Task: estimate the r²SCAN result for Ni substituting for Si at the Σ5 (310)[001] symmetric tilt grain boundary in fluorite CoSi2 (substituting for Si 0.2 Å from the boundary plane, one solute atom per 0.89 nm²) (remark: not checked against measurements).
Answer: segregation energy from substitutional solution in the CoSi₂ bulk (negative when the solute is bound) -1.07 eV